First-principles data

compound, space group, system, observed, theory, remark, result
ordered Hf₀.₂₅Ti₀.₇₅O₂, C222, -, -, DFT (r2SCAN), -, softest optical mode frequency at q = 0 (negative if unstable) 76.48 cm-1; ⟨ε∞⟩ 5.425; directionally averaged long-wavelength refractive index 2.329
ordered Cd₀.₅Zn₀.₅S, P6₃mc, -, -, MACE-MPA-0+D3(BJ) (machine-learned potential), -, volume 22.3 A^3/atom
ordered Mg₀.₅Zn₀.₅Br₂, -, "two-dimensional (2D) nanosheet, lattice parameters set to MgCdBr₄ values", -, HSE03, -, calculated minimum direct energy gap 4.700 eV
ordered W₀.₂₅Mo₀.₇₅S₂, Imm2, "+2% equibiaxial strain in (010), other strain components zero", -, vdW-DF-C09, -, mh* (harmonic average over directions) 0.634 m_0
ordered PtGe₀.₃₇₅Si₀.₆₂₅, Pm, uniaxially strained by -1% along [100], -, DFT (PBE), -, volume 15.9 A^3/atom
NiPS₃, C2/m, shear strain of +5.4% between the [010] and [001] directions, "unstrained NiPS3 (monoclinic, C2/m): optical gap = 1.6 eV", rev-vdW-DF2, -, calculated minimum direct energy gap 0.625 eV
Sc₃In₂Al₃N₈, C2/m, C2/m atomic arrangement with 33% mixed pairs, -, PET-OMAD-S+D3(BJ) (machine-learned potential), -, volume 10.3 A^3/atom
SnGe2SiO8, C2/m, -, -, MACE-MPA-0 (machine-learned potential), -, softest optical mode frequency at q = 0 (negative if unstable) 149.0 cm-1
HfSnO₂, P321, lattice parameters set to HfTiO₂ values, -, LAK, -, D(E) averaged from about 0.4 eV below to about 0.4 eV above EF 0.264 states/eV per atom
CuAu-ordered Ga2PAs, P-4m2, -, -, revPBE, without LO-TO splitting, highest optical phonon frequency at Γ 333 cm-1
ZrBr3, P63/mcm, +2.4% biaxial strain in the (11-20) plane, -, r2SCAN+D3(BJ), -, volume 31.9 A^3/atom
Ti₂Ta₂Ru₅Al, Amm2, uniaxially strained by -2% along [001], -, DFT (PBEsol), doubtful, D(E) averaged from about 0.2 eV below to about 0.2 eV above EF 0.338 states/eV per atom
IrCo₂NiAl₄, Pmmm, -0.75% (001) biaxial strain, -, DFT (PBEsol), -, distance from cobalt to the furthest atom in its first coordination sphere 2.479 angstrom; lattice strain perpendicular to the (001) planes 1.008 %
CsPbCl₃, R3m, -0.5% (0001) biaxial strain, "unstrained CsPbCl3 (cubic perovskite, Pm-3m): density = 4.168 g/cm³ (323 K, X-ray)", DFT (PBEsol), -, a 7.898 angstrom; lattice parameter c 9.801 angstrom; density 4.201 g cm⁻³; average nearest-neighbor distance ⟨dNN⟩ 3.022 angstrom; d_min(Cs–first shell) 3.896 angstrom; distance from cesium to the furthest atom in its first coordination sphere 4.072 angstrom
MoAl2, Fm-3m, -, -, DFT (PBE), doubtful, magnetization M 0.38 Bohr magnetons per atom
LaAgOSe, P3m1, -, -, DFT (r2SCAN), doubtful: the gap is so narrow that the bands may be inverted, mh* (harmonic average over directions) 0.248 m_0
MoAg, Cmmm, +1.2% biaxial strain in the (010) plane, -, DFT (PBEsol), -, D(E) averaged from about 0.2 eV below to about 0.2 eV above EF 0.675 states/eV per atom; mean Fermi velocity ⟨vF⟩ 5.615 10⁵ m/s; total energy per atom referenced to zero strain 1.283 meV per atom; mean in-plane stress σ∥ (positive = tensile) 1.084 GPa
La3Ru8B6, Fmmm, -, -, DFT (PBE), -, volume 14.2 A^3/atom
NbSSe, P3̄m1, -, -, DFT (LDA), -, volume 19.5 A^3/atom
Ag2TaNbO6, Cm, -, -, MACE-MPA-0 (machine-learned potential), doubtful, E_f -2.02 eV/atom
Sc2Ge2Te5, P-3m1, -, -, rVV10, -, softest optical mode frequency at q = 0 (negative if unstable) -28.03 cm-1
LaScB₂O₆, R3̄, -, -, DFT (r2SCAN), -, mh* (harmonic average over directions) 1.883 m_0
Ti2PdNiSi4, Pm, -, -, PET-OMat-S (machine-learned potential), -, incompressibility 143 GPa
WSSe, -, "two-dimensional (2D) nanosheet, biaxial strain ε∥ = -2%", -, PET-OMat-S (machine-learned potential), -, softest optical mode frequency at q = 0 (negative if unstable) 198.7 cm-1